1. rhombohedral FeLa (R3̄m, no. 166): DFT-HSE06 density of states N(E) averaged over approximately E_F ± 0.4 eV 0.806 states/eV per atom, spin polarisation in the vicinity of the Fermi level -18.32 %, maximum local spin moment 2.818 μ_B
2. orthorhombic Ge₅Si₂C (Cmm2, no. 35), neutral copper interstitial, 32-atom host supercell: DFT (LDA) density of states N(E) averaged over approximately E_F ± 0.4 eV 0.213 states/eV per atom
3. hexagonal AlLaGe (P6₃/mmc, no. 194), neutral vacancy on the lanthanum sublattice (site 2 of 2), 48-atom host supercell: DFT-PBEsol density of states N(E) averaged over approximately E_F ± 0.4 eV 0.333 states/eV per atom
4. tetragonal RuMnScSi₂ (I4̄m2, no. 119), neutral vacancy on the silicon sublattice, 25-atom host supercell: DFT-PBEsol density of states N(E) averaged over approximately E_F ± 0.4 eV 0.643 states/eV per atom, spin polarisation in the vicinity of the Fermi level -1.13 %, total spin magnetic moment of the cell 13.21 μ_B, maximum local spin moment 2.688 μ_B